Calculated properties

With r²SCAN, we obtain for Ta4N5 (I4/m, tetragonal) a bulk modulus of 311 GPa.